formula	symmetry	system	functional	remark	result
(2×2)-O/Ru(0001) (0.25 ML, hcp hollow)	-	Br atom (bonded to Ti, and to Ru of the surface) of intact adsorbed TiBr4, coverage 0.99 per nm²	r2SCAN on r2SCAN+rVV10 geometries	partly dissociated, with a bond stretched by over 18%; at best metastable, as a reacted form is lower; a bond of the surface opens	initial-state Bader charge of Br (no core hole) -0.47 e; Q$_{Bader}$ of Br (final state, incl. core-hole charge) 0.03 e; adsorbate Bader electron gain in the core-hole state (overstates charge transfer) 0.67
amorphous 1:2:1 indium-gallium-zinc oxide	-	O atom (bonded to 1 In and 2 Ga; 2.74 Å from the defect) at an O vacancy holding one H (charge -1; as H on metal; the missing O was bonded to 1 In, 1 Ga and 1 Zn; nearest metals Ga at 1.8 Å, Zn at 2.1 Å, In at 2.6 Å, Zn at 3.0 Å and Ga at 3.2 Å)	DFT (r2SCAN)	such values missed their lab check; a learned potential made the glass; it may ionize in a larger cell; metals trap two of the electrons, and in HSE06 such forms are almost never as stable as charge +1	C_Q (e²qQ/h) of ¹⁷O 6.10 MHz; electric field gradient asymmetry parameter 0.41
shorted capacitor of polar (Pca21) Hf0.5Zr0.5O2 (001) on Ti-ended TiN(111) and under Mo(110)	-	8 cation planes thick, ordered alloy, rock-salt TiN and bcc Mo strained to fit the film, abrupt single-domain model, polarization counted from cubic fluorite, polarized toward the top interface	r2SCAN+rVV10	not checked against measurements	out-of-plane internal field E$_{int}$ in the film (positive if parallel to the polarization) 3.4 MV/cm
O_i defect in amorphous In-Ga oxide, cation ratio In:Ga = 1:1	-	-	DD-PBE0	a learned potential made the glass; not checked against measurements; it may sooner change its charge at some sites; a lower hop is often missed	standard deviation over sites of the lowest single-hop barrier (charge -2, the spare oxide ion moves on) 0.32 eV
aqueous-phase Si–N bond scission via acidic hydrolysis with H$_3$O⁺ at the SiF$_2$-NH site of a SiF$_2$NH(SiH$_2$NH) ring cluster representing silicon nitride	-	3 further explicit waters, etchant at 1 mol/L, direct path with no adduct	LC-ωPBE-D3(BJ)/SMD//B3LYP-D4	this method missed its lab check; rough, as its top isn't a saddle; ωB97M-V's Si-N barriers are far below those from measured etch rates	Gibbs free energy barrier at 25 °C (largest rise from the reactants or any preceding minimum) 43.5 kJ/mol; log10(k$_{Eyring}$/s⁻¹) per bond at 25 °C with 1 mol/L etchant 5.2
a-InZnO (In:Zn = 1:2)	-	Zn atom (bonded to 4 O; 3.20 Å from the defect) at an O vacancy with one H 3.9 Å away (charge -1; as H on metal; the missing O was bonded to 1 In and 3 Zn; the metals nearest to the vacant site are In at 1.7 Å, Zn at 1.8 Å, In at 2.4 Å, In at 2.5 Å and Zn at 3.2 Å)	DFT (r2SCAN)	such values missed their lab check; a learned potential made the glass; it may ionize in a larger cell; metals trap two of the electrons, and in HSE06 such forms are almost never as stable as charge +1; includes a lasting rearrangement of the glass	⁶⁷Zn quadrupole coupling constant (C_Q) -20.6 MHz; electric field gradient asymmetry parameter 0.66
non-crystalline SiC hydrogenated to 42 at.% H (cell formula Si$_{40}$C$_{44}$H$_{60}$)	-	reaction Si-CH3 + CH3OH → Si-OCH3 + CH4 of one molecule with one Si-CH3 bond, at one 1.86 Å bond picked as typical, with the attacked Si bonded to 4 C, and the leaving C to 3 H and 1 Si at angles of 107°, 113° and 114° to the bond	PBE0-D3(BJ) on r2SCAN+rVV10 geometries	not checked against measurements; the glass is a bond-switching model	energy of the molecular precursor state relative to the gas-phase molecule plus the empty glass 0.22 eV
GaF3(01-12) at its fivefold site	-	ligand transfer F* + B(CH3)3 → CH3* + BF(CH3)2, which hands CH3 to a top Ga atom (originally bonded to 5 F), 2.01 nm² cell	r2SCAN+rVV10	-	zero-point energy contribution to the activation energy from the adsorbed state -0.03 eV; zero-point correction to the apparent activation barrier, measured from the separated reactants 0.00 eV; ZPE correction to the adsorption energy before reaction 0.03 eV; ΔE$_{ZPE}$ for the reaction, from isolated reactants to isolated products 0.01 eV
GaN(10-10), with one F on each top Ga and one H on each top N	-	Cl atom (in Cl4Hf; bonded to Hf, and to Ga of the surface; accepting an H bond from N) of reacted HfCl4 (turned into Cl4FHf (with F from the slab, on F and Ga)), coverage 1.01 per nm²	r2SCAN ΔSCF on r2SCAN+rVV10 geometries	not checked against measurements; other products may be lower	Cl 2p3/2 binding energy minus that of Cl bonded to Hf in gaseous HfCl$_4$ -0.77 eV; Cl 2p3/2 binding-energy shift excluding final-state relaxation, relative to Cl bound to Hf in gaseous HfCl$_4$ 0.67 eV; final-state relaxation contribution to the Cl 2p3/2 chemical shift from chlorine bonded to hafnium in the free HfCl$_4$ molecule -1.44 eV
gaseous GaCl2(StBu)	-	name: (tert-butanethiolato)dichlorogallium	G0W0@ωB97X-D3(BJ)//ωB97X-D3(BJ)	not checked against measurements	ionisation energy of occupied level 20, counted from the highest, degenerate levels grouped 26.7 eV; ionisation energy of occupied level 21, counted from the highest, degenerate levels grouped 27.2 eV; ionisation energy of occupied level 22, counted from the highest, degenerate levels grouped 27.6 eV; ionisation energy of occupied level 23, counted from the highest, degenerate levels grouped 27.6 eV
pristine β-Si$_3$N$_4$(10$\bar{1}$0)	-	C atom (bonded to 2 H, C and O) of intact adsorbed EtOH, coverage 0.76 per nm²	r2SCAN ΔSCF on r2SCAN+rVV10 geometries	not checked against measurements; a bond of the surface opens; less sure, as electrons probably drifted into a level that the hole pulls down	C 1s core-electron binding-energy shift referenced to the C with 2 H, O and C neighbours in gas-phase EtOH 1.61 eV; final-state (screening) part of the C 1s shift (relative to C bonded to 2 H, O and C in gaseous EtOH) -1.25 eV
zinc-blende AlAs	F-43m	vacancy of As, net spin 0 μB at charge +1 and 1 μB at charge 0	hybrid DFT (HSE06)	one charge is never the lowest (negative U); such values missed their lab check	emission FWHM at 0 K for hole capture in charge state 0 0.22 eV
α-quartz SiO$_2$(0001), initially bare and closed by siloxane bridges, with 0.7 HF per nm² added	-	recoil ejection of SiF from the surface, kick along the outward normal to the group SiF as a whole, which has 3 Si-O bonds to the surface and whose Si lies 1.52 Å below the highest atom, 1.44 nm² cell at 0 K, one trajectory after a recoil of 23.94 eV	r2SCAN molecular dynamics	-	restoring force on SiF at 5.48 fs 10.83 eV/Å; restoring force on SiF at 11.2 fs 12.64 eV/Å; restoring force on SiF at 18.69 fs 6.73 eV/Å; restoring force on SiF at 27.58 fs 2.57 eV/Å; restoring force on SiF at 36.5 fs 2.22 eV/Å; restoring force on SiF at 48.49 fs 1.56 eV/Å
WF$_6$/AlH$_3$(N(CH$_3$)$_3$) thermal ALD process for W on W(110)	-	doses: 10 Pa for 2 s then 100 Pa for 10 s, with 5 s purges	a mean-field microkinetic model on rev-vdW-DF2 (worse than guessing on published processes)	this model missed its lab check; some by-products' volatility is assumed; saturation is unsure, as dense layers rebuild the surface; no growth of W, with solid AlN favoured; that may be false, as this functional puts deposition too far uphill; the co-reactant alone keeps depositing its own metal; a gap in growth may be false, as a full layer can jam in the model	net GPC (W, 100 °C) 0.00 atoms/nm²; net GPC (W, 200 °C) 0.00 atoms/nm²
Ge–H oxidation reaction between the germanium model cluster GeH(GeH$_3$)(OH)-H and H$_2$O$_2$ in water	-	3 further explicit waters, etchant at 1 mol/L, multistep oxidation	ωB97M-V/SMD//B3LYP-D4	this method missed its lab check; the change with temperature is unreliable; ωB97M-V's barriers for Ge and SiGe are far above those from measured etch rates	Gibbs free energy barrier at 80 °C (largest rise from the reactants or any preceding minimum) 164.4 kJ/mol; log10(k$_{Eyring}$/s⁻¹) per bond at 80 °C with 1 mol/L etchant -11.4
the transition state of the gas-phase oxidative addition Mo(EtCp)2 + SiH4 → MoH(EtCp)2(SiH3)	-	triplet path	ωB97X-D3(BJ)	-	breaking silicon–hydrogen bond distance 1.60 Å; Mayer bond index of the breaking Si···H bond 0.61; d(Mo–Si) of the forming bond 2.69 Å; Mayer bond order of the incipient Mo···Si bond 0.53; d(Mo–H) of the forming bond 1.99 Å; Mayer bond order of the incipient Mo···H bond 0.32
bare Si(100) p(2×2) surface with tilted dimers	-	Hf atom (bonded to 4 N, and to 2 Si of the surface) of intact adsorbed Hf(NEtMe)4, coverage 0.42 per nm²	r2SCAN ΔSCF on r2SCAN+rVV10 geometries	not checked against measurements; less sure, as electrons probably drifted into a level that the hole pulls down; less sure for a transition metal in a compound	hafnium 4f7/2 photoemission binding-energy shift ΔE$_b$, referenced to Hf bound to 4 N in tetrakis(ethylmethylamino)hafnium gas 1.01 eV; core-hole screening contribution to the Hf 4f7/2 BE shift, referenced to Hf bonded to 4 N in gaseous tetrakis(ethylmethylamino)hafnium -1.79 eV
am-Ga$_2$O$_3$	-	O atom (neighbours Ga at 1.82 Å (which has 4 O), Ga at 1.83 Å (4 O), Ga at 2.18 Å (5 O); 2.43 Å from the defect) at an O vacancy (charge +2; the missing O was bonded to 3 Ga; nearest metals Ga at 1.9 Å, Ga at 2.1 Å, Ga at 2.4 Å, Ga at 3.5 Å and Ga at 3.5 Å)	r2SCAN ΔSCF	not checked against measurements; a learned potential made the glass; without the cell's charged background, about 0.2 eV higher per unit of positive charge	O 1s core-level binding energy shift relative to the O average in the defect-free film 0.00 eV
vacant O site near the junction of HfSiO$_4$ with the (001) surface of Si	-	1.2 Å into the amorphous HfSiO4 from interface 2, the lower (001) face of Si against HfSiO4, at a site bonded to 1 Hf + 1 Si	TASK	one site in one model; one charge is only metastable; not converged with the cell's size; a lower structure may be missing; the same calculation in HSE06 missed its lab check	E(+2/+1) − E$_V$, with E$_V$ of Si -0.32 eV; E(+2/0) − E$_V$, with E$_V$ of Si -0.53 eV
aqueous cleavage of the Si-O bond of Si(OH)3-OC(O)CH3 (a cluster model of deposited SiO2) by HF with H3O⁺	-	3 further explicit waters, etchant at 1 mol/L, its parts already together, associative path	r2SCAN-D4/SMD//B3LYP-D4	this method missed its lab check; in ωB97M-V/SMD it lies below a neighboring minimum, so is no barrier from that side	G(TS2) − G(separated reactants) for the Si–O bond-breaking step at 25 °C 6.7 kJ/mol
hydroxylated anatase TiO2(001), with 4.7 terminal OH per nm²	-	C atom (in C4H9O; bonded to 3 H and C; one of 3 alike) of the adsorbed product of the step OH* + tBuOH → OtBu* + H2O, coverage 0.78 per nm²	r2SCAN ΔSCF on r2SCAN+rVV10 geometries	not checked against measurements; the real surface's full reconstruction is left out; the product may have lower forms	core-level C 1s binding-energy shift (relative to C bonded to 3 H and C in gaseous tBuOH) -0.63 eV; initial-state part of the C 1s shift (relative to C bonded to 3 H and C in gaseous tBuOH) 0.60 eV; final-state (screening) part of the C 1s shift (relative to C bonded to 3 H and C in gaseous tBuOH) -1.23 eV
6-layer stack of WSe$_2$ in AbA BcB CaC AbA BcB AbA stacking	-	sites lettered from the bottom, anions in capitals	rev-vdW-DF2 with spin-orbit coupling	not checked against measurements	energy of the valence band top at the Gamma point measured from the vacuum level above -5.021 eV; VBM weight on layer 1 from the bottom 0.00 %; VBM weight on layer 2 from the bottom 2 %; VBM weight on layer 3 from the bottom 10 %; VBM weight on layer 4 from the bottom 34 %; VBM weight on layer 5 from the bottom 44 %
Sn on Ga's site near the interface of amorphous HfO2 on amorphous InGa3Zn2O8	-	1.4 Å into the amorphous InGa3Zn2O8 from interface 1, at a site bonded to 5 O	hybrid DFT (HSE06)	one site in one model; shallow levels aren't counted; includes a wider rearrangement of the stack; a lower state of another sort isn't counted	stable charge state q for any E$_F$ in the a-InGa$_3$Zn$_2$O$_8$ gap 1 e
zinc-blende ZnS	-	Cl-on-S substitution paired with a S monovacancy, charge +1, atom: S with 4 Zn at 2.26 to 2.36 Å, 3.8 Å from the defect	HSE06 ΔSCF on r2SCAN geometries	such values missed their lab check, which had only other elements	S 2p BE shift vs. pristine crystal 0.45 eV